DFT results

| formula | symmetry | case | method | remark | surface energy [J/m²] |
|---|---|---|---|---|---|
| (010)-oriented orthorhombic InAgS2 surface | - | - | r2SCAN+rVV10 | - | 0.54 |
| (001)-oriented RuO2 surface | Pnma | - | r2SCAN+rVV10 | - | 1.13 |
| (10-14)-oriented Ag2Y7CaSi6As4 surface | R3m | - | r2SCAN | - | 1.12 |
| (311)-oriented Ti2MnO4 spinel surface | - | - | r2SCAN | - | 1.32 |
| RhCuZn2Sb2 | I-42d | (112) surface | r2SCAN+rVV10 | - | 1.09 |
| (001)-oriented Hf2ScCaON3 surface | P4/nmm | - | r2SCAN | - | 0.33 |
| (01-1)-oriented Pb5TlCs6Br18 surface | P-1 | - | r2SCAN+rVV10 | perhaps lowered by a distortion | 0.28 |
| (210)-oriented AlRu4Ti2Si surface | P4/mmm | - | r2SCAN | - | 2.85 |